Simulation summary

We ran r²SCAN+D3(BJ) on a neutral missing Ru atom (V_Ru) (11-fold site) in ZrRu₆P₄ [#187] (calculated in a cell of 33 atoms) and found that its N(E) within ~0.4 eV of EF is 0.395 states/eV per atom.

When Br substituting for Se in RbLaSe2 [R-3m] (12.5% Br) is calculated with HSE06, the calculated largest gap near EF is 2.819 eV and the calculated E_gap (HOMO-LUMO) is 0.000 eV.

When K₂SnBr₄ [#12] is calculated with PBEsol, the orientationally averaged effective hole mass (harmonic average) is 0.924 m_e, the Hill-averaged shear modulus GH is 7.14 GPa, the E_VRH is 18.23 GPa, the Poisson's ratio (Voigt–Reuss–Hill average) is 0.276 and the polycrystalline longitudinal sound velocity is 2.541 km/s.

We ran PBEsol on TmSeO₃Cl(010) [#62] (6.9 Å thick film) and found that its mean nearest-neighbour (NN) spacing is 1.951 Å, its slab thickness d between the centres of the outermost atoms is 5.988 Å and its shortest interatomic distance is 1.698 Å.

When LaCoIrGe₂ [#119] is calculated with HSE06 (remark: doubtful: it includes the strain energy of another functional's geometry), the ΔHf is -0.70 eV per atom.

When Mg₃Sc₄Hf(110) [#123] (9.1 Å thick film) is calculated with optB88-vdW, the workfunction is 3.46 eV.

When ordered SrAs₁.₅P₁.₅ [#8] is calculated with PBEsol, the cell volume per atom is 22.8 Å³/atom.

We ran r²SCAN on substitutional Sb on the C site (Sb_C) in rhombohedral β-CuCNS (site fraction 1/8) and found that its substitutional energy is 2.43 eV.

When LaLuGa2O6 [R32] is calculated with r²SCAN+D3(BJ)-ATM, the direction-averaged optical dielectric constant is 4.441, the polarization-averaged long-wavelength refractive index is 2.107 and the birefringence (ne − no) is -0.061.

When CeCoGe [#129] is calculated with BEEF-vdW, the N(E) within ~0.2 eV of EF is 1.702 states/eV per atom, the near-EF spin polarization is 76.03 % and the highest spin magnetic moment among all atomic sites is 0.603 μ_B.

We ran HSE06 on the (001) surface of LaGaSe2 [Cmcm] (8.4 Å film) (remark: doubtful: the gap is so narrow that the bands may be crossed or inverted) and found that its calculated lowest direct bandgap is 0.127 eV.

When Zr2NbSi2 [P4/mbm] is calculated with r²SCAN, the unit-cell edge length a is 6.884 Å and the lattice parameter c is 3.747 Å.

We ran TM on Ti₃IrRhIn₃ [#143] and found that its N(E) within ~0.4 eV of EF is 0.581 states/eV per atom.

When Ca₂Rh(101) [#140] (6.9 Å thick film) is calculated with r²SCAN+SOC (remark: doubtful: it includes the strain energy of another functional's geometry), the surface energy σ is 0.76 J m⁻².

We ran HSE06 on a neutral missing Ni atom (V_Ni) in W₃Ni₂N [#213] (calculated in a cell of 24 atoms) and found that its N(E) within ~0.4 eV of EF is 0.413 states/eV per atom.

We ran PBEsol on Ca2Au3InGa4 [P-4m2] and found that its N(E) within ~0.4 eV of EF is 0.411 states/eV per atom.

We ran HSE06 on the neutral N interstitial (Nᵢ) in PdIn₂ [#140] (24-atom cell, In-rich growth conditions) (remark: doubtful: it includes the strain energy of another functional's geometry) and found that its ΔEf is 1.79 eV.

We ran optB86b-vdW on substitutional As on the S site (As_S) in SiSSe [#12] (doped with 10% arsenic) and found that its calculated E_gap (HOMO-LUMO) is 0.593 eV.

We ran B1WC on Fr₂ZnSe₂ [#72] and found that its calculated largest gap near EF is 2.611 eV and its calculated E_gap (HOMO-LUMO) is 2.611 eV.

We ran r²SCAN on a neutral K antisite on the Ba site (K_Ba) in KBa₂O₆I [#148] (30-atom cell, μi = μi(pure element)) and found that its ΔEf is 4.76 eV.

When α-lithium magnesium nitride(110) [#216] (7.0 Å thick film) is calculated with sX-LDA, the valence band maximum below the vacuum level is 4.69 eV.

When TaRh₂(001) [#141] (12.0 Å thick film) is calculated with optB86b-vdW, the workfunction is 4.95 eV.

We ran SCAN on RbAuC₂(110) [#123] (15.8 Å thick film) and found that its electron affinity χ is 2.76 eV.

When a neutral missing Se atom (V_Se) (site 3 of 5) in Ga₆TeSe₅ [#156] (calculated in a cell of 36 atoms) is calculated with HSE06+D3(BJ), the calculated largest gap near EF is 0.644 eV and the calculated E_gap (HOMO-LUMO) is 0.644 eV.

When half-Heusler ScRhTe is calculated with r²SCAN, the cell volume per atom is 20.7 Å³/atom.

When a neutral Ir interstitial in LaIrCoO6 [P312] (27-atom cell) is calculated with r²SCAN (remark: doubtful: the average over energy may be far from the value at the Fermi level itself, and can even change the other way), the N(E) within ~0.4 eV of EF is 0.241 states/eV per atom.

When a neutral missing Sc atom (V_Sc) in MgScPd₄Ga₂ [#166] (calculated in a cell of 32 atoms) is calculated with HSE03, the N(E) within ~0.4 eV of EF is 0.388 states/eV per atom.

We ran vdW-DF2 on the (010) surface of RuBiAs [P21/c] (9.7 Å film) and found that its workfunction is 4.71 eV.

We ran r²SCAN on lanthanum aluminate(010) [#15] (9.8 Å thick film) and found that its surface energy σ is 1.16 J m⁻².

When substitutional Ag on the Ti site (Ag_Ti) in Ti₂Pd₃ [#12] (site fraction 1/12) is calculated with r²SCAN, the substitutional energy is 0.91 eV.

We ran r²SCAN+rVV10 on Cu substituting for Pd in BaPdAg2In4 [R-3m] (1 in 4) and found that its N(E) within ~0.4 eV of EF is 0.379 states/eV per atom.

When Cd₂HgSSe₂(112̄0) [#156] (8.5 Å thick film) is calculated with r²SCAN+SOC, the valence band maximum below the vacuum level is 5.85 eV.